Calculated properties

Crystal & System & Method & Remark & Energy difference ΔE with respect to O at the surface adsorption site [eV] \\
\hline
subsurface interstitial O in stepped Rh(211) & oxygen overlayer of 9.9 atoms/nm² (7 per cell), most loosely bound atom at its most stable interstitial site within a depth of 2.15 Å, others left adsorbed & BEEF-vdW on rescaled rev-vdW-DF2 geometries & the same calculation in rev-vdW-DF2 missed its lab check on pure metals; metastable, as a structure with another adatom moved lies lower & 1.17 \\